formula	case	theory	remark	result
chlorinated rutile TiO2(110), with 2.6 terminal Cl and 2.6 bridging Cl per nm²	surface Cl atom (bonded to Ti; level with the surface's top heavy atom; one of 3 alike)	r2SCAN+rVV10	-	bonded Cl–Ti distance 2.21 Å
(2×2)-O_hcp/Ru(0001) at θ_O = 0.25	Cl atom (in Cl3Ti; bonded to Ti, and to Ru of the surface; one of 2 alike) of reacted TiCl4 (split into Cl3Ti (on O and Ru) and Cl (on Ru)), adsorbate coverage of 0.99 per nm²	r2SCAN+rVV10	other products may be lower	bonded Cl–Ti distance 2.47 Å; Cl–Ru bond length to the surface 2.44 Å; vertical distance above the highest heavy atom of the adsorbate-free surface 1.2 Å